HSE06@PBE gives hafnium silicate (HfSiO4) in F-43m (-0.8% biaxial strain in the (001) plane) a calculated direct band gap of 6.371 eV.

DFT-PBE predicts that Ge6SiO8 in P63mc (remark: doubtful) has an effective mass of electrons of 0.59 m_e.

DFT-PBEsol gives Ba2CuO3 in Immm a near-Fermi-level density of states (DOS, window half-width ≈ 0.2 eV) of 0.115 states/eV per atom.

PBE+U predicts that GdTiSb3 in Pbcm has a ΔEf of -0.67 eV per atom.

MACE-MPA-0 (machine-learned potential) predicts that YGa3 in Pm-3m has a longitudinal sound velocity vl (polycrystalline) of 4.304 km/s, a shear sound speed (polycrystalline) of 2.540 km/s and a θD from the mean sound velocity of 310.5 K.

DFT-r2SCAN gives ZrS2 in Pa-3 an energy relative to the P42/nmc phase of 35.38 meV/atom.

DFT-r2SCAN predicts that As3N5 in Imm2 (+1.2% biaxial strain in the (100) plane) has a mean atomic volume of 11.6 Å³/atom.

DFT-PBEsol gives NbMo5 in Cmmm a mean atomic volume of 15.7 Å³/atom.

DFT-r2SCAN predicts that ZrSiC2 in R3m has an effective mass of electrons of 0.51 m_e.

DFT-PBE gives Hf2TiN3 in P-3m1 a lattice parameter a of 3.152 Å, a cell length c of 15.36 Å, a ρ_calc of 11.23 g/cm^3 and a mean distance to the closest neighbouring atom of 2.216 Å.

DFT-r2SCAN gives NbMo3N4 in P2/m (-1% uniaxial strain along [001]) a calculated band gap of 0.00 eV.

DFT (LDA) predicts that Fe2PtPdNi8 in P2/m (+3% biaxial strain in the (001) plane) has a near-Fermi-level density of states (DOS, window half-width ≈ 0.4 eV) of 1.157 states/eV per atom, a spin polarization P close to the Fermi level of -58.68 % and a highest spin magnetic moment among all atomic sites of 2.941 μ_B.

DFT-PBEsol predicts that ordered CrS0.5Se0.5 in P3m1 has a near-Fermi-level density of states (DOS, window half-width ≈ 0.2 eV) of 0.589 states/eV per atom, a Fermi-surface average of vF of 3.143 10⁵ m/s, a spin polarization P close to the Fermi level of 94.44 % and a highest spin magnetic moment among all atomic sites of 3.616 μ_B.

DFT-HSE06 gives a sheet of tungsten disulfide (WS2) a calculated band gap of 2.28 eV.

PET-MAD-S 1.6 (machine-learned potential) gives Si5C3Ge2 in R3m (+1% biaxial strain in the (0001) plane) a mean atomic volume of 14.1 Å³/atom.

MEAM (force field) gives MnFe5 in P2/m (-1% biaxial strain in the (010) plane) a mean atomic volume of 11.7 Å³/atom.